Calculated properties

With LAK on r²SCAN geometries, we obtain for the P42/mnm phase of SnO$_{2}$ containing 1.7×10²¹ germanium atoms per cm³ in place of 6.25% of its tin atoms (periodically repeated neutral dopants, lattice constants fixed at the undoped r2SCAN values, no SOC) (remark: not checked against measurements) a computed band gap of the pristine host of 2.191 eV and a computed gap between occupied and unoccupied bands of the doped supercell at the sampled k-points of 1.978 eV.
Calculations on interstitial F in InGaZnO4 (P2/m) (Ga and Zn ordered in rows, charge 0, spin 1/2, about Cs symmetry, nucleus: Ga with 5 O at 1.90 to 2.00 Å, 2.0 Å from the atom with the most spin) with DD-PBE0 on HSE06 geometries yield a ⁶⁹Ga nuclear quadrupole coupling eQV_zz/h of 10.5 MHz and a Voronoi atomic spin population ρ of -0.012 electrons.
Calculations on the band of the Ge-O stretch of O bonded to Ge and Hf (mixed with the Hf-O stretch of O bonded to Ge and Hf; the higher in wavenumber of 2 such; one mode per cell) at the reacting site after the step O-H* + Hf(NMe2)4 → O-Hf(NMe2)3* + HNMe2 on Ge(100)-2×1 saturated with one OH and one H per dimer (OH groups aligned on one side of the row) (lateral cell size 1.3 nm²) with rev-vdW-DF2 (remark: not checked against measurements; the product may have lower forms) yield an IR intensity per cell with the field normal to the surface of 220 km/mol.
With B3LYP-D4/C-PCM, we obtain for the first intermediate in the aqueous cleavage of the Si-N bond of Si(NHSiH3)(NH2)2-NHSiH3 (a cluster model of silicon nitride) by HF with H3O⁺ (3 further explicit waters, etchant at 1 mol/L, its parts already together, associative path; at this point: adduct) a Si–N(leaving group) distance of 1.718 Å, a Si–F bond distance (new bond) of 1.717 Å and an entering group–reaction centre–leaving group bond angle of 91 °.
With scalar-relativistic MP2, we obtain for an isolated pair of neutral Ni and Y atoms (lowest electronic state found, head-on collision, by centre-of-mass energy) (remark: not checked against measurements; less sure, as one determinant describes the pair poorly; far from CCSD(T), as second order isn't enough) a turning-point distance for a collision energy of 30 eV of 1.225 Å.
With r²SCAN ΔSCF on HSE06 geometries, we obtain for a Si atom (bonded to 4 O at 1.60 to 1.62 Å; 3.9 Å into the amorphous SiO2 from the interface) in a stack of SiO$_{2}$-capped Si$_{0.75}$Ge$_{0.25}$(110) pseudomorphically strained to silicon (remark: atoms' shifts narrowly missed their lab check; one small model of the interface; the frozen core made Si's shifts 12% too large in test molecules; includes this model's interface dipole) a Si 2p XPS peak shift toward higher binding energy from the average position inside the Si$_{0.75}$Ge$_{0.25}$ of 3.83 eV.
With r²SCAN, we obtain for As incorporated on the N sublattice (AsN) in beta-N$_{4}$Si$_{3}$ (minimum-energy configuration at every charge state) (remark: not checked against measurements) a relaxation volume in charge state +2 with the Fermi level at the valence band maximum of 15.3 Å3, a charge-state +2 relaxation volume, Fermi level pinned to the conduction band edge of 19.9 Å3, a strain derivative of the defect formation energy, dE_f/dε, for biaxial tension in the (001) plane, q = +2, E$_{F}$ at the VBM of -677 meV/% and a strain derivative of the defect formation energy under uniaxial tension along [100], charge state +2, Fermi level at the VBM of -196 meV/%.
Calculations on solid Sc(hfac)3 (molecular crystal, space group P-3, 6 formula units per primitive cell, hypothetical packing copied from the Mo analogue) with r²SCAN-D4//rev-vdW-DF2 (remark: the same calculation in rev-vdW-DF2 missed its lab check on differences between like compounds) yield a sublimation energy excluding zero-point and thermal contributions of 130.8 kJ mol⁻¹, an enthalpy change on sublimation at 298 K of 125.2 kJ mol⁻¹ and a DFT-D4 dispersion term in the electronic sublimation energy of 80.4 kJ mol⁻¹.
With transition-state theory with Eckart tunneling on PBE0-D3(BJ)//ωB97X-D3(BJ), we obtain for the gas-phase reaction CH3CH2SH + cyclo[OSiH2OSiH2OSiH2OSiH2] → CH3CH2SSiH2OSiH2OSiH2OSiH2OH (second reactant: a molecular model of a siloxane ring of four Si; surface modeled: silica) (remark: not checked against measurements) a log10 k$_{HPL}$ at 100 °C (k in cm³/molecule/s) of -31.8, a log10 k$_{HPL}$ at 200 °C (k in cm³/molecule/s) of -28.4, a log10 k$_{HPL}$ at 300 °C (k in cm³/molecule/s) of -26.1 and a log10 k$_{HPL}$ at 400 °C (k in cm³/molecule/s) of -24.5.
Calculations on Rh(cyclo[CCHCHCHCH])(CH2CHCHCH2) adsorbed on Rh(111) with optB88-vdW//rev-vdW-DF2 (remark: the same calculation in rev-vdW-DF2 missed its lab check) yield an E$_{f}$ [reference phases: Rh(s), CH$_{4}$(g), H$_{2}$(g)] of 7.80 eV.
With r²SCAN+rVV10, we obtain for polar orthorhombic Hf$_{0.5}$Zr$_{0.5}$O$_{2}$ (space group 29) with cation-site Ca at 3.12% and compensating O vacancies on 1.56% of the O sublattice (+1% biaxially strained (001) film, disorder represented by a single Zr$_{16}$Hf$_{15}$CaO$_{63}$ SQS, concerted polarization flip via Pbcm as the oxygens pass between cations from one side of their plane to the other) (remark: this method missed its lab check; real films switch at far lower fields) a homogeneous-switching coercive field from the path's steepest slope, forward of 16.5 MV/cm and an E$_{c}$,int from the path's maximum slope, backward direction of 16.4 MV/cm.
Calculations on the etch step (*Si)SiF3 + HF(g) + NH3(g) → *SiH + NH3(g) + SiF4(g) (HF breaking the last Si-Si back bond, with NH3 as the proton's relay; once the site has reacted with 2 HF) on hydrogen-terminated silicon (110) with one Si-H bond per top-layer atom (periodic slab with a lateral area of 1.25 nm²) with HSE06-D3(BJ)//r²SCAN+rVV10 with a CCSD(T) cluster correction (remark: r2SCAN+rVV10 missed its lab check on barriers) yield an activation barrier (from an intermediate) of 0.42 eV, an E$_{TS}$ (relative to separated reactants) of -0.17 eV and a ΔE$_{overall}$ (maximum of later-state minus earlier-state energy, incl. desorption) of 0.61 eV.
Calculations on a C atom (bonded to 2 H, C and I) of intact adsorbed EtI on adsorbate-free Mo(110) (at a coverage of 0.89/nm²) with PBEsol ΔSCF on r²SCAN+rVV10 geometries (remark: not checked against measurements; at best metastable, as a reacted form is lower) yield a core-level C 1s binding-energy shift (relative to C bonded to 2 H, C and I in gaseous EtI, after adding the adsorbate-free surface's work function) of -3.05 eV.
Calculations on a Zn atom (bonded to 5 O; 3.58 Å from the defect) at an O vacancy (charge 0; the missing O was bonded to 2 In and 2 Zn; nearest metals Zn at 1.7 Å, In at 1.7 Å, In at 2.3 Å, Zn at 3.0 Å and Ga at 3.5 Å) in amorphous 1:1:2 indium-gallium-zinc oxide with r²SCAN (remark: not checked against measurements; a learned potential made the glass; the structure isn't a minimum in HSE06; with the core hole its sign may differ) yield a Zn 1s binding energy shift in the initial-state approximation, relative to the Zn mean in the pristine film of 0.17 eV and a defect-induced initial-state shift in the Zn 1s binding energy of the same atom of -0.01 eV.
Calculations on the gas-phase ligand exchange ZrCl4 + SiH3N(CH3)2 → Zr(N(CH3)2)Cl3 + SiH3Cl with ωB97M-V//ωB97X-D3(BJ) (remark: not checked against measurements) yield a reaction enthalpy ΔH$_{r}$ (298 K) of 17.2 kJ mol⁻¹, a molar Gibbs energy change on reaction at 100 °C and a pressure of 1 bar of 16.0 kJ mol⁻¹, a molar Gibbs energy change on reaction at 200 °C and a pressure of 1 bar of 16.1 kJ mol⁻¹, a molar Gibbs energy change on reaction at 300 °C and a pressure of 1 bar of 16.2 kJ mol⁻¹ and a molar Gibbs energy change on reaction at 400 °C and a pressure of 1 bar of 16.4 kJ mol⁻¹.
Calculations on aqueous [Mn(H2PO4)(H2O)5]⁺ (octahedral, sextet, ligand bound by 1 phosphoryl O, protonated at phosphoryl O ×2; ligand, in any protonation state: phosphate) with B3LYP-D4/C-PCM with 12 explicit outer waters yield an average distance from manganese to the bound phosphoryl oxygen of 2.148 Å, a ⟨r(Mn–OH2)⟩ of 2.242 Å, a number of solute–H···OH₂ hydrogen bonds to the outer waters of 10 and a number of hydrogen bonds accepted from outer-sphere water molecules of 6.
Calculations on substitutional Ti solute on the Ru site at the core of a basal-slip ⟨a⟩ edge dislocation in Ru (P6$_{3}$/mmc, #194) (1/3⟨11-20⟩(0001) slip system, line direction ξ = ⟨1-100⟩, 1 defect per 9.3 Å of line length) with PBEsol (remark: the same calculation in r2SCAN missed its lab check in other metals) yield a defect–dislocation interaction energy, with attraction counted as positive of 1.14 eV.
With PBE0-D3(BJ)//ωB97X-D3(BJ), we obtain for dissociative electron capture by gaseous Si$_{2}$H$_{5}$Cl to form the SiH$_{2}$Cl⁻ anion and neutral SiH$_{3}$ (parent molecule: chlorodisilane) (remark: not checked against measurements) a 0 K thermochemical limit for the reaction of 1.39 eV.
Calculations on an extra Li atom in fluorosilicate glass (SiOF) with 7% F (Fermi energy at midgap) with HSE06 on r²SCAN geometries (remark: not checked against measurements; the glass is a bond-switching model) yield a minimum-energy charge state q of 1 e.
With r²SCAN, we obtain for HfO2 (P21/c) (baddeleyite structure, axes a < b < c, β = 100°, in compression along [001], other stresses relaxed) a d(Hf–O) of the most stretched bond at compressive strain ε$_{c}$ = 0% of 2.043 Å, a d(Hf–O) of the most stretched bond at compressive strain ε$_{c}$ = 0.8% of 2.047 Å, a d(Hf–O) of the most stretched bond at compressive strain ε$_{c}$ = 2% of 2.055 Å, a d(Hf–O) of the most stretched bond at compressive strain ε$_{c}$ = 4% of 2.067 Å, a d(Hf–O) of the most stretched bond at compressive strain ε$_{c}$ = 6% of 2.079 Å and a d(Hf–O) of the most stretched bond at compressive strain ε$_{c}$ = 8% of 2.090 Å.
Calculations on a Ga atom (bonded to 5 O at 1.87 to 2.02 Å) in amorphous In-Ga-Zn oxide (In:Ga:Zn = 1:4:1) (defect-free, quenched sample 2) with r²SCAN (remark: such values missed their lab check; a learned potential made the glass) yield a ⁷¹Ga quadrupole coupling constant (C_Q) of -16.7 MHz and an asymmetry parameter η of the electric field gradient tensor of 0.82.
With ωB97M-V//ωB97X-D3(BJ), we obtain for gaseous TeMe(CF3) (name: methyl(trifluoromethyl)tellurium) a positive-ion energy change on relaxing from the neutral's geometry of -0.13 eV.
With harmonic transition-state theory on rev-vdW-DF2, we obtain for the *BHN(C(CH$_{3}$)(NCH(CH$_{3}$)$_{2}$))(CH(CH$_{3}$)$_{2}$) → *BN(C(CH$_{3}$)(NCH(CH$_{3}$)$_{2}$))(CH(CH$_{3}$)$_{2}$) + *H step on copper (111) (remark: this method missed its lab check on barriers) a log₁₀ of the forward rate constant k$_{f}$ (s⁻¹) at 200 °C of 10.8, a log₁₀ of the forward rate constant k$_{f}$ (s⁻¹) at 300 °C of 11.2, a log₁₀ of the forward rate constant k$_{f}$ (s⁻¹) at 400 °C of 11.6 and a lg(k$_{rev}$/s⁻¹) at 300 °C, site-normalised, unit coverages of 10.0.
Calculations on the gas-phase dissociation Ir(PF3)2 → Ir(PF3) + PF3 with PBE0-D3(BJ)//ωB97X-D3(BJ) (remark: not checked against measurements) yield a BDE at 0 K of 1.65 eV.